DFT results

1. H₂MnOCl₂ in Pnma, orthorhombic: DFT-HSE06 net magnetic moment μ 0.83 μB per atom
2. MnPd₂Sn in Fm3̄m, cubic, (110) face, d_slab = 4.5 Å: DFT-HSE06 net magnetic moment μ 1.22 μB per atom
3. CrCo₅ in Amm2, orthorhombic, (010) face, d_slab = 6.1 Å: DFT-PBEsol (remark: doubtful) net magnetic moment μ 1.15 μB per atom
4. U₃RuRh₂Sn₃ in P6̄, hexagonal: DFT-PBEsol net magnetic moment μ 0.62 μB per atom
5. K₂MnH₆ in Fm3̄m, cubic: r²SCAN+rVV10 net magnetic moment μ 0.33 μB per atom
6. Fe4CoAl2 in R-3m: LDA (VWN) net magnetic moment μ 1.02 μB per atom
7. Ti₄VIr₃ in I4/mmm, tetragonal, (100) face, d_slab = 4.3 Å: DFT-r2SCAN net magnetic moment μ 0.29 μB per atom
8. HfCo₄As₂ in P4₂/mnm, tetragonal: HISS net magnetic moment μ 0.87 μB per atom
9. NiSeO3 in Pnma, (100) surface, 8.8 Å film: DFT-HSE06 (remark: not the ground state) net magnetic moment μ 0.40 μB per atom
10. VPtSe₃Te in Pm, monoclinic: HSE06+D3(BJ) net magnetic moment μ 0.16 μB per atom
11. Mn4Fe8CoNi in C2: DFT-PBEsol (remark: doubtful: it relaxed to a cell whose proportions differ from the given one's by over 8%) net magnetic moment μ 0.03 μB per atom
12. Co₄Pd₃Pt₂Ni₄ in Cm, monoclinic: DFT-r2SCAN net magnetic moment μ 0.98 μB per atom
13. Mn₂AlSi in I4/mmm, tetragonal, (100) face, d_slab = 7.5 Å: r²SCAN+rVV10 net magnetic moment μ 1.50 μB per atom
14. Nb₂Fe in I4/mcm, tetragonal, (100) face, d_slab = 6.0 Å: DFT-HSE06 net magnetic moment μ 0.74 μB per atom
15. lacunar spinel V4GeSe8 in F-43m: LDA+SOC net magnetic moment μ 0.14 μB per atom
16. Mn₂Fe₃Al₃ in Immm, orthorhombic, (010) face, d_slab = 9.9 Å: DFT-PBEsol (remark: doubtful) net magnetic moment μ 0.27 μB per atom
17. CaCu₃Si₂Ge₂O₁₂ in C2/m, monoclinic: DFT (LDA) net magnetic moment μ 0.15 μB per atom
18. CoPt₃Ni₂ in Cmmm, orthorhombic, (010) face, d_slab = 11.4 Å: WC net magnetic moment μ 0.75 μB per atom
19. Ti₂MnSe₃S₃ in Cm, monoclinic: DFT-PBEsol net magnetic moment μ 0.32 μB per atom
20. Nb₅Cr₄Fe in P4/mmm, tetragonal, (101) face, d_slab = 6.0 Å: optB88-vdW net magnetic moment μ 0.80 μB per atom
21. CaIrP, slab model of the (100) surface, roughly 8 angstroms thick, using the ordered phase's crystallographic axes, outermost calcium atoms replaced by strontium: DFT-PBEsol net magnetic moment μ 0.02 μB per atom
22. MgMnAu₂ in P4/mmm, tetragonal, (110) face, d_slab = 6.8 Å: BLYP net magnetic moment μ 1.04 μB per atom
23. plutonium(III) oxysulfide (Pu₂O₂S) in P3̄m1, trigonal, (101̄1) face, d_slab = 8.8 Å: DFT-PBEsol net magnetic moment μ 2.00 μB per atom
24. MnSi2 in I4/mmm, (001) surface, 7.3 Å film: DFT (LDA) net magnetic moment μ 0.00 μB per atom